DFT results

[r²SCAN] Fe5Pd (space group P4/nmm): density = 8.61 g/cm³, energy above competing phases = 0 meV/atom, cohesive energy = 4.62 eV/atom, states at Fermi level = 0.64 per eV per atom
[r²SCAN+rVV10] triclinic AuCuO4Se (space group P-1): volume = 14.0 Å³/atom
[r²SCAN+rVV10] rhombohedral MgSb4Te4 (space group R3m): magnetic moment = 0.00 μB/atom
[r²SCAN] tetragonal Fe4Si3Ti (space group P4/mmm): calculated least direct gap = 0.19 eV
[r²SCAN+rVV10] monoclinic As2Au5Ti2 (space group Pc): magnetic moment = 0.00 μB/atom
[r²SCAN+DMFT at 600 K] orthorhombic MgMnN2 (space group Pnma), double counting: following, bands: r2scan, kelvin: 600: magnetic ions' share of the states at the poorer edge of the gap by DMFT, taken as 0 if there is no gap or a wide band sets it = 0.00 %
[r²SCAN+U+rVV10] orthorhombic AlBiNi2O6 (space group Pna21): formation energy = -1.68 eV/atom
[r²SCAN] hexagonal BeFeSi (space group P63/mmc): formation energy = -0.03 eV/atom
[r²SCAN] Lu2O3 (space group Ia-3), no spin: density = 9.51 g/cm³, cohesive energy = 7.30 eV/atom [experiment: Lu2O3 (Ia-3): density = 9.42 g/cm³ (theoretical density)]
[r²SCAN] tetragonal AlKTe2 (space group I-42d): volume = 36.4 Å³/atom
[r²SCAN+rVV10] tetragonal In3S4Sb (space group P-4m2): formation energy = -0.61 eV/atom
[r²SCAN] monoclinic O10Rh3V2 (space group P21/c) (remark: the magnetic order is undecided): largest atomic moment = 0.19 μB, magnetisation = 0.06 T, lead of parallel spins over the best other order = 0.0 meV per magnetic atom
[r²SCAN] tetragonal Au5Ru3 (space group P4/mmm): formation energy = 0.34 eV/atom
[r²SCAN] monoclinic BiSe6SrY2 (space group P2/m): formation energy = -1.61 eV/atom
[r²SCAN] cubic platinum monogermanide (PtGe) (space group P213), (410) facet (remark: perhaps lowered by a distortion): surface energy = 0.63 J/m2
[r²SCAN+U] orthorhombic Fe2O5 (space group Imm2): volume = 11.8 Å³/atom
[r²SCAN+rVV10] SrMgTe2 (space group P-3m1): calculated band gap = 1.85 eV
[r²SCAN+DMFT at 600 K with a fixed double counting, paramagnetic] orthorhombic BFeNi (space group Fmmm), double counting: fixed, bands: r2scan, kelvin: 600: paramagnet's gap by DMFT = 0.0 eV
[r²SCAN] monoclinic BI6K3 (space group C2/m): density = 3.15 g/cm³, cohesive energy = 2.66 eV/atom
[r²SCAN+rVV10] monoclinic Pt3Sb5Ti (space group P21): formation energy = -0.52 eV/atom
[r²SCAN] hexagonal CrMn3TiZr (space group P63mc), (10-12) facet: surface energy = 2.14 J/m2
[r²SCAN+rVV10] orthorhombic As3AuSiSn2 (space group Pbam): volume = 23.4 Å³/atom
[r²SCAN] Bi2Fe2O7 (space group Ima2): density = 7.87 g/cm³, energy above competing phases = 36 meV/atom, cohesive energy = 4.41 eV/atom
[r²SCAN+U] triclinic C2FeLi2MnO14Zn6 (space group P1): shear modulus = 33 GPa, Young's modulus = 89 GPa
[r²SCAN] ScCo2Sn (space group I4/mmm): shear modulus = 83 GPa, Young's modulus = 208 GPa
[r²SCAN] Sr4ZnO5 (space group Pnma): density = 5.03 g/cm³, energy above competing phases = 73 meV/atom, cohesive energy = 4.93 eV/atom
[r²SCAN] tetragonal HfScSi (space group P4/nbm) (remark: the magnetic order is undecided): magnetic moment = 0.27 μB/atom
[r²SCAN] cubic magnesium orthogermanate (Mg2GeO4) (space group Fd-3m): shear modulus = 109 GPa, Young's modulus = 272 GPa [experiment: shear modulus = 110 GPa (spinel, single crystal, 298 K)]
[r²SCAN+U] Ti5O8 (space group R3): volume = 11.2 Å³/atom
[PET-OMat, harmonic, on a structure that the potential relaxed and DFT didn't] monoclinic F8MoV (space group P21/c): lowest optical phonon at Γ (negative if imaginary) by a learned potential = 11 cm⁻¹, highest phonon at Γ without the LO shift by a learned potential = 688 cm⁻¹, lowest phonon among the waves that double the cell (negative if imaginary) by a learned potential = 7 cm⁻¹, most imaginary phonon (negative, or 0 if there is none) by a learned potential = 0 cm⁻¹, top of the phonon spectrum by a learned potential = 715 cm⁻¹, mean phonon frequency by a learned potential = 282 cm⁻¹
[r²SCAN+rVV10] hexagonal MgSe3V2 (space group P-6m2): formation energy = -1.18 eV/atom
[r²SCAN] CuZn3O3 (space group Pmm2): calculated band gap = 0.00 eV